Crystal & Symmetry & System & Method & Result \\
\hline
Ba2DyBiO6 & Fm-3m & holes & r2SCAN with spin–orbit coupling & peak relaxation-time-normalized power factor at room temperature 33 ×10¹⁰ W/(m K² s); peak relaxation-time-normalized power factor at 600 K 58 ×10¹⁰ W/(m K² s); peak relaxation-time-normalized power factor at 900 K 72 ×10¹⁰ W/(m K² s) \\
Pt4ZrHf2Sb4 & I-42m & holes & HSE06 with spin–orbit coupling & maximum power factor divided by relaxation time at room temperature with a Seebeck coefficient magnitude of at least 100 μV/K 11 ×10¹⁰ W/(m K² s) \\
hexagonal GaNaCs2F6 & - & conduction electrons & r2SCAN with spin–orbit coupling & peak relaxation-time-normalized power factor at room temperature 2.9 ×10¹⁰ W/(m K² s); peak relaxation-time-normalized power factor at 600 K 8.0 ×10¹⁰ W/(m K² s); peak relaxation-time-normalized power factor at 900 K 14 ×10¹⁰ W/(m K² s) \\
lithium phosphate monobasic & Pna21 & conduction electrons & HSE06 with spin–orbit coupling & peak relaxation-time-normalized power factor at room temperature 3.1 ×10¹⁰ W/(m K² s); peak relaxation-time-normalized power factor at 600 K 8.7 ×10¹⁰ W/(m K² s); peak relaxation-time-normalized power factor at 900 K 16 ×10¹⁰ W/(m K² s) \\